Computed values

At the HSE06 level, a Ge–Li defect pair (Ge_{Ga}–Li_{Ga}) in α-gallium nitride (charge +1, spin 1, about C1 symmetry, nucleus: Ga with 4 N at 1.92 to 1.95 Å, 3.88 Å from the atom with the most spin) (remark: the isotropic part lacks core polarization) shows a gallium-69 hyperfine parameter along the principal axis of weakest coupling of -51.1 MHz, an intermediate-magnitude principal value of the ⁶⁹Ga hyperfine tensor of -52.9 MHz and a principal value of A(⁶⁹Ga) with the greatest magnitude of -53.4 MHz.

At the HSE06 level, a Ge–Ti defect pair (Ge_{Ga}–Ti_{Ga}) in β-gallium oxide (charge +1, spin 1/2, on the Ga site with 4 O at a mean 1.84 Å and the Ga site with 6 O at a mean 2.00 Å, about C1 symmetry, nucleus: Ga with 4 O at 1.83 to 1.87 Å, 3.43 Å from the atom with the most spin) (remark: rough, as it's sensitive to the k-mesh; the isotropic part lacks core polarization) shows a gallium-69 hyperfine parameter along the principal axis of weakest coupling of 11.0 MHz, an intermediate-magnitude principal value of the ⁶⁹Ga hyperfine tensor of 11.3 MHz and a principal value of A(⁶⁹Ga) with the greatest magnitude of 13.1 MHz.

According to HSE06, an O–H defect pair (O_{As}–Hᵢ) in cubic gallium arsenide (charge +1, spin 1/2, about Cs symmetry, nucleus: Ga with 4 As at 2.45 Å, 3.93 Å from the atom with the most spin, mean of 2 alike) (remark: this charge is never the stable one; the isotropic part lacks core polarization) has a gallium-69 hyperfine parameter along the principal axis of weakest coupling of 71.8 MHz, an intermediate-magnitude principal value of the ⁶⁹Ga hyperfine tensor of 73.3 MHz and a principal value of A(⁶⁹Ga) with the greatest magnitude of 89.6 MHz.